Computed values

transition-state theory on HSE06-D3(BJ)//r2SCAN+rVV10 predicts that the reaction O-Si(SiCl3)Cl2* + H2O → O-Si(SiCl3)Cl(OH)* + HCl (co-reactant's ligand exchange; following O-H* + Si2Cl6 → O-Si(SiCl3)Cl2* + HCl; the grafted Si is bonded to one O of the surface; SiCl3 = trichlorosilyl) on amorphous InGaZnO₄ with an areal OH density of 6.9 groups/nm² (cell cross-section 1.16 nm² parallel to the surface) (remark: r2SCAN+rVV10 missed its lab check on barriers; one patch of a glass that a learned potential made) has a log10 of the gas-surface reaction rate in s⁻¹ per free site at a reactant gas pressure of 1 Torr and 100 °C of 1.3, a log10 of the gas-surface reaction rate in s⁻¹ per free site at a reactant gas pressure of 1 Torr and 200 °C of 1.4, a log10 of the gas-surface reaction rate in s⁻¹ per free site at a reactant gas pressure of 1 Torr and 300 °C of 1.5, a log10 of the gas-surface reaction rate in s⁻¹ per free site at a reactant gas pressure of 1 Torr and 400 °C of 1.6, a decadic logarithm of the kinetic constant in 1/s for an intermediate crossing the barrier at 100 °C of 1.7 and a decadic logarithm of the kinetic constant in 1/s for an intermediate crossing the barrier at 200 °C of 4.1.

B2GP-PLYP-D3(BJ)//ωB97X-D3(BJ) predicts that the polar dissociation of an isolated TiO(OH)₂ molecule to TiO(OH)⁺ and OH⁻ by electron impact (remark: not checked against measurements) has a 0 K thermochemical limit for the reaction of 10.53 eV.

r2SCAN+rVV10 gives an isolated slab with 6 metal-atom layers built from bulk ferroelectric Pca21 ZrO₂ in the (100) orientation (polar axis along [001], (2×1) surface cell, no adsorbates) (remark: not checked against measurements) a mean cation–O bond length for 2-coordinate O at the surface of 2.02 Å, an average Bader charge on surface O atoms bonded to 2 cations of -1.27 e, a mean cation–O bond length for 3-coordinate O at the surface of 2.10 Å, an average Bader charge on surface O atoms bonded to 3 cations of -1.32 e, a mean cation–O bond length for 4-coordinate O at the surface of 2.24 Å and an average Bader charge on surface O atoms bonded to 4 cations of -1.35 e.

HSE06 + Boltzmann transport with a constant mean free path predicts that the Zr-Rh-Ga compound ZrRhGa in P-62m (geometry optimized at the r²SCAN level) (remark: the same calculation in r2SCAN missed its lab check; so anisotropic that a polycrystal's value can lie far from the mean) has an ordinary R_H (B ∥ a, B → 0, 295 K) of -1.77 ×10⁻¹⁰ m³/C, a normal Hall coefficient at 295 K in a weak magnetic field parallel to c (negative for n-type conduction) of 8.13 ×10⁻¹⁰ m³/C and an ordinary Hall effect (OHE) coefficient averaged over orientations at 295 K (weak field, negative for electrons) of 1.53 ×10⁻¹⁰ m³/C.

ωB97M-V//ωB97X-D3(BJ) gives gaseous Rh(NMe3) (name: (trimethylamine)rhodium) (remark: not checked against measurements; a ground state's spin is unsure) an adiabatic ionisation potential (AIP) of 5.66 eV.

ωB97X-D3(BJ) predicts that gaseous IrCl(PF3)2⁻ (doublet, anion of: chlorobis(trifluorophosphine)iridium) has an Ir partial atomic charge (Hirshfeld) of -0.23 e, a Cl partial atomic charge (Hirshfeld) of -0.39 e, a Hirshfeld charge on each trifluorophosphine ligand of -0.19 e, a Hirshfeld N_α − N_β for the Ir atom of 0.58, a Hirshfeld N_α − N_β for the Cl atom of 0.10 and a Hirshfeld spin population on each trifluorophosphine ligand of 0.16.

LC-ωPBE-D3(BJ)/SMD//B3LYP-D4 predicts that the aqueous cleavage of the Al-N bond of Al(OH)2(H2O)-NHAl(OH)2(H2O) (a cluster model of AlN) by HF2⁻ with NH4⁺ (3 further explicit waters, etchant at 1 mol/L, its parts already together, a path on which the metal first binds the new group) (remark: this method missed its lab check; includes the metal's uptake of water; the metal may hold too few waters; forms with a further bridge, which can be much lower, were left out) has a Gibbs free energy change from the separated reactants to the product complex at 25 °C of -93.0 kJ/mol.

r²SCAN predicts that Si-substituted InP (F-43m, 3.7% Si occupancy on the In site, 7.3×10²⁰ cm⁻³) (periodically arranged neutral impurities, cell dimensions from r2SCAN+rVV10 for the undoped crystal, no spin-orbit interaction) (remark: not checked against measurements) has an E(lowest split CBM level, doped) − E_CBM(undoped) of -0.201 eV, a spectral weight of the lowest level formed by splitting of the conduction band edge E_c of 81 %, a doping-induced shift of the second-lowest level of the split conduction band edge of 0.475 eV and a spectral weight of the second-lowest sublevel of the split CBM of 17 %.

r²SCAN gives an O atom (bonded to 1 In and 3 Zn at 1.93 to 2.12 Å) in amorphous indium zinc oxide with an atomic In:Zn ratio of 1:3 (undefected host, quenched structure no. 4) (remark: such values missed their lab check; a learned potential made the glass) a ¹⁷O quadrupole coupling C_Q (eQV_zz/h) of -1.83 MHz and an EFG asymmetry parameter η of 0.73.

r2SCAN ΔSCF gives C on O's site next to C on O's site in α-quartz SiO2 in P3221 (charge 0, atom: C with 1 C at 1.39 Å and 2 Si at 1.86 to 1.89 Å, part of the defect) (remark: such values missed their lab check) a C 1s core-level shift with respect to C_Si in the 0 charge state of -7.95 eV, an initial-state contribution to the C 1s core-level shift relative to substitutional C on the Si site in charge state 0 of -6.64 eV and a C 1s XPS shift due to final-state effects (referenced to carbon substituting for silicon in the 0 charge state) of -1.31 eV.

harmonic transition-state theory on r2SCAN+rVV10//rev-vdW-DF2 predicts that the elementary step Ir(CH₂CHCH₂)* + * → Ir* + CH₂CHCH₂* on Ir(111) (remark: the same calculation in rev-vdW-DF2 missed its lab check on barriers) has a 200 °C forward rate constant, log10(k/s⁻¹) of 0.7, a 300 °C forward rate constant, log10(k/s⁻¹) of 2.6, a 400 °C forward rate constant, log10(k/s⁻¹) of 4.0 and a log10(k_rev/s⁻¹) at 300 °C, per site at unit coverages of 7.7.

r²SCAN predicts that an interstitial O2 molecule in amorphous In-Ga-Zn oxide (In:Ga:Zn = 1:3:6) (at a site beside a void where it rests at charge 0 as a triplet O2 molecule, with O bonded to no metal, and O bonded to no metal, Fermi level at the conduction band minimum, against O2 gas) (remark: a learned potential made the glass; not checked against measurements, and a related check on crystals missed; without dispersion; one site in one model; includes a lasting rearrangement of the glass) has an E_f (q = -2) of -1.35 eV.

ωB97M-V//ωB97X-D3(BJ) predicts that gaseous BH(OH2) (name: aquahydridoboron) (remark: more diffuse functions might bind the anion more) has a B 2p character of the added electron's orbital in the dissociated anion of 43 %, an O 2p character of the added electron's orbital in the dissociated anion of 15 %, a B 2s character of the added electron's orbital in the dissociated anion of 14 %, a H 1s character of the added electron's orbital in the dissociated anion of 5 %, a fraction of the fragmented anion's excess-electron orbital lying outside the occupied free-atom shells of 23 % and an RMS radius of the excess-electron orbital in the fragmented anion of 2.5 Å.

r2SCAN with HSE06 band edges + a polaron self-interaction correction gives gold at the zinc position (Au_Zn) in zinc-blende ZnSe (under the most favourable growth conditions for the dopant, Δμ_Au = 0 eV and Δμ_Zn = -1.44 eV relative to the elemental phases) (remark: not checked against measurements) a defect formation energy at the valence band maximum (q = 0) of 1.16 eV.

r2SCAN ΔSCF predicts that an O atom (bonded to 3 Hf at 2.02 to 2.12 Å; 4.2 Å into the amorphous HfO2 from the electrode's outer plane) in a stack of metal-insulator-metal stack of amorphous HfO₂ and amorphous SiO₂ with TiN(001) electrodes (oxygen excess of 1.7 nm⁻²) (remark: atoms' shifts narrowly missed their lab check; one small model of the interface; the shift's zero is unsure by a few tenths of an eV) has an O 1s binding energy shift relative to the average in amorphous HfO₂ at 3 to 5.5 Å from the metal of 0.20 eV.

a collision-limit estimate on ωB97M(2)//PBE0-D3(BJ) with Lindemann falloff gives the gas-phase reaction Mo(CH2CHCH2)Cp(CO)2 → Mo(CH2CHCH2)(CO)2 + Cp (remark: not checked against measurements; far from the other functionals; a ground state's spin is unsure) an upper-limit log10 k (k in s⁻¹) at 300 °C with 100 Pa of N₂ as bath gas of -25.6.

rev-vdW-DF2 predicts that dissociation of adsorbed HCl into Cl* and H* on Mo(110) at a Cl precoverage of 8.0 nm⁻² (1.12 nm² of surface per periodic cell) (remark: this method missed its lab check on clean surfaces' barriers; the layer rearranges into a higher form than its reference, and a lower one may exist; the saddle is mainly another motion than the bond's breaking) has a forward barrier E_a,fwd, referenced to the adsorbed reactant of 0.40 eV and an activation barrier for the back reaction starting from separately adsorbed products of 1.78 eV.

ωB97M-V//PBE0-D3(BJ) gives the gas-phase reaction NbH(NMe2)4 → Nb(NMe2)3 + HNMe2 (remark: not checked against measurements; the saddle lies below the separated products; the products need a change of spin) an enthalpy of activation at 298 K (one step) of 152.1 kJ/mol, a one-step free-energy barrier, ΔG‡, at T = 298 K and p = 1 bar of 153 kJ/mol, a one-step free-energy barrier, ΔG‡, at T = 500 K and p = 1 bar of 154 kJ/mol and a one-step free-energy barrier, ΔG‡, at T = 700 K and p = 1 bar of 156 kJ/mol.

rev-vdW-DF2//r2SCAN+rVV10 predicts that the reaction [C4H9O3P]H* + Hf(NEtMe)4 → [C4H9O3P]Hf(NEtMe)3* + HNEtMe (Hf(NEtMe)4 = tetrakis(ethylmethylamido)hafnium) at a full inhibitor layer of butylphosphonic acid (bound by BuPO3H2 → PC4H10O3* + ½ H2; 5.4 per nm²), less one molecule per cell, on bare Cu(111) (1.48 nm² cell) (remark: not checked against measurements; an unconfirmed saddle; the reference layer relaxed to a lower form) has a TS energy relative to separated reactants of 1.29 eV and an activation barrier from the adsorbed state of 1.83 eV.

rev-vdW-DF2 on r2SCAN+rVV10 geometries predicts that one Ta atom on a free-standing 1H-WSe₂ sheet missing one complete WSe_6 trigonal prism (remark: the same calculation in r2SCAN+rVV10 missed its lab check; may not be converged; the empty opening is metastable) has a transition-state energy for penetration relative to the free atom of -9.04 eV and an energy at the top of the pass-through path measured from the adatom state on the pristine monolayer of -7.21 eV.

rev-vdW-DF2 gives the WOF₄ + Si → WOF₃ + SiF reaction with all species adsorbed on W(110) a W–F distance in the transition state, breaking bond of 1.99 Å, a TS F···Si distance (bond formation) of 2.22 Å, a magnitude of the TS imaginary frequency with the slab atoms held fixed of 124 cm⁻¹, a Bader charge on the adsorbate in the transition state (net) of -1.79 e and a ZPE difference between transition state and initial state of -0.02 eV.

r2SCAN+rVV10 gives a slab model of the monoclinic HfO₂ (-111) surface (P21/c, free-standing, 2 cation layers) (per face and per 44 Å² cell: 4 O exchanged, each for 2 F) (remark: not checked against measurements; it may have no barrier to the lower form; only metastable) a ⟨d(F–cation)⟩ for surface F bound to 1 cation of 1.89 Å, an average net Bader charge of F with 1 cation neighbor at the surface of -0.65 e, a mean cation–F bond length for 2-coordinate F at the surface of 2.11 Å, an average Bader charge on surface F atoms bonded to 2 cations of -0.72 e, a mean cation–F bond length for 3-coordinate F at the surface of 2.19 Å and an average Bader charge on surface F atoms bonded to 3 cations of -0.76 e.

CCSD(T) with measured sublimation enthalpies and rev-vdW-DF2's formation energy of the solid predicts that the reaction RhH(PF3)4(g) + 2 SiH2I2(g) → RhSi(s) + SiI4(g) + 4 PF3(g) + 5/2 H2(g) has a 298 K reaction enthalpy of 0.04 eV.

harmonic transition-state theory on optB88-vdW//rev-vdW-DF2 gives the ring-opening step cyclo[CCCHCHCH]* -> CCHCHCHC* on the Rh(211) surface (remark: the same calculation in rev-vdW-DF2 missed its lab check on barriers) a 200 °C forward rate constant, log10(k/s⁻¹) of 8.6, a 300 °C forward rate constant, log10(k/s⁻¹) of 9.4, a 400 °C forward rate constant, log10(k/s⁻¹) of 10.0 and a log10 of the reverse rate constant in s⁻¹ at 300 °C of 0.6.

TASK on r2SCAN+rVV10 geometries gives the Mo/o-Hf₀.₅Zr₀.₅O₂/Mo stack in short circuit ((001)-oriented Pca2_1 film, (110)-oriented metal) (8 cation planes thick, ordered alloy, bcc Mo strained to fit the film, abrupt single-domain model, polarization counted from cubic fluorite, with 1/6 O removed for each outermost cation at its top interface) (remark: not checked against measurements; such voltages were far off in lab checks, mostly with the wrong sign) a built-in potential difference at zero D field (electron SBH, top minus bottom) of 0.06 V.

PBEsol predicts that TiO₂ in the rutile structure with Al on 2 of the Ti sites and 1 O site left vacant in 16 formula units ((110) film with in-plane lattice fixed to SnO₂, most favorable arrangement found, P1 symmetry, a ≤ b in the ideal rutile frame, one domain, fixed-cell response at 0 K) (remark: the same calculation in r2SCAN+rVV10 missed its lab check; the rutile cell can't hold a distortion that may lower it; for one orientation of the dopants; the cell is polar, so this may be a frozen ferroelectric's response; r2SCAN+rVV10 missed a lab check of how strain shifts anatase's soft mode; undoped rutile TiO2 comes out much too soft) has an out-of-plane induced polarization at 1 MV/cm (softer sense) of 3.25 μC/cm² and an energy-storage density W at 1 MV/cm normal to the film in the softer sense of 1.63 J/cm³.

PBE0-D3(BJ)//ωB97X-D3(BJ) predicts that gas-phase abstraction from SiBr₄ by atomic hydrogen to form SiBr₃ and HBr has a molar reaction enthalpy Δ_rH at T = 298 K of 3.0 kJ/mol.

ωB97M-V//ωB97X-D3(BJ) gives the gas-phase dissociative ionization e⁻ + IrMe2 → IrMe⁺ + CH3 + 2 e⁻ (remark: not checked against measurements) a 0 K thermochemical limit for the reaction of 10.90 eV.

ωB97M-V//ωB97X-D3(BJ) predicts that the gas-phase dissociation LuF3 → LuF2 + F (remark: not checked against measurements) has a bond cleavage energy at 0 K of 6.49 eV.

r2SCAN+rVV10 gives the Ru/o-Hf₀.₅Zr₀.₅O₂/Ru stack in short circuit ((111)-oriented Pca2_1 film, (0001)-oriented metal) (6 cation planes thick, ordered alloy, hcp Ru strained to fit the film, abrupt single-domain model, polarization counted from cubic fluorite, with 1/4 O removed for each outermost cation at its top interface, polarized toward the top interface) (remark: not checked against measurements) a top-interface n-type SBH change from its stoichiometric value of -0.16 eV.

a collision-limit estimate on ωB97M-V//PBE0-D3(BJ) gives the gas-phase reaction MoO2(NH2)2 → MoO2(NH2) + NH2 (remark: not checked against measurements) a log10(k∞,max/s⁻¹) at 200 °C of -21.5, a log10(k∞,max/s⁻¹) at 300 °C of -14.6 and a log10(k∞,max/s⁻¹) at 400 °C of -9.7.

r2SCAN ΔSCF on r2SCAN+rVV10 geometries predicts that an N atom (in N2; bonded to N, and to Ni of the surface) of reacted N2O (split into N2 (on Ni) and O (on Si)) on clean NiSi(010) surface (indexed in Pnma with b as the shortest axis) (surface coverage 0.89 nm⁻²) (remark: its lab check passed, but had no case like this; the thin slab distorts; the surface is metastable, as it has a lower form; other products may be lower) has a N 1s core-level binding energy (CLBE, Fermi-level reference, aligned to one measured peak) of 400.49 eV.